First-principles data

1. lattice diffusion of Zn in fcc Ir: DFT (PBEsol) (remark: the same calculation in r2SCAN missed its lab check) E$_m$ of the substitutional Zn–Ir vacancy pair 2.56 eV